First-principles data

DFT-PBE predicts that rhombohedral ordered Al0.5In0.5GaO3 (R3, no. 146) has an incompressibility of 184 GPa. HSE06@PBE predicts that chalcopyrite AgAlTe$_2$ has a theoretical E$_g$ (direct) of 2.148 eV. Experiment gives it a band gap of 2.2 eV (chalcopyrite). DFT-PBE gives cubic BaSnO$_3$ (Pm-3m) a ρ$_{calc}$ of 6.870 g/cm^3, a mean nearest-neighbour distance of 2.268 Å and an average distance from Sn to its 3 nearest neighbors of 2.094 Å. Measurements on it find a density of 7.24 g/cm³. DFT (LDA) predicts that In$_\text{Si}$ (site 5 of 7) in SnSi$_7$C$_8$ (Cm) (1-in-14 replacement) (remark: doubtful) has a total magnetic moment per cell of 0.000 μB and a maximum local spin moment of 0.000 μB. DFT (LDA) predicts that the (11-20) surface of RuIr (P-6m2) (5.4 Å slab) (remark: doubtful: it includes the strain energy of another functional's geometry) has a γ$_{surf}$ of 4.22 J m-2. PBE+rVV10L gives the (010) surface of TiPdSi$_2$ (P2$_1$/m) (7.0 Å slab) a theoretical band gap E$_g$ of 0.00 eV. DFT-PBE gives a (001) film of In (about 13 Å thick, with Sn for the outermost In) a theoretical band gap E$_g$ of 0.00 eV. DFT-PBE predicts that the (110) surface of NbP (I41md) (5.9 Å film) has a mean nearest-neighbour distance of 2.468 Å, a slab thickness between the outermost nuclei of 4.831 Å and a minimum distance between any two atoms of 2.377 Å. DFT-PBE gives YAlO$_3$ (R-3c) a theoretical E$_g$ (direct) of 5.081 eV. MACE-MPA-0 (machine-learned potential) gives Pd$_4$Te$_7$Se (R3) a ΔH$_f$ of -0.33 eV atom⁻¹. revPBE predicts that the (010) surface of LuTaO$_4$ (Pc) (5.0 Å slab) has an ionization energy of 7.17 eV. DFT-PBEsol gives the (11-20) surface of Mg$_2$Zn$_2$S$_3$Se (P3m1) (5.9 Å slab) an ionization energy of 6.01 eV. DFT-HSE06 gives In$_2$GaAl$_3$P$_6$ (Cm) a theoretical band gap E$_g$ of 2.13 eV. WC predicts that a neutral V-on-Co antisite in VCoSi (F-43m) (24-atom cell) has a total magnetic moment per cell of 3.935 μB and a maximum local spin moment of 1.099 μB. DFT-PBE predicts that fergusonite YNbO$_4$ (C2/c) has an average distance from Nb to its 4 nearest neighbors of 1.892 Å. DFT-PBE gives Ru$_3$Ni (Cmc2$_1$) a frequency of the lowest Γ-point optical mode (negative values denote imaginary frequencies) of 130.3 1/cm.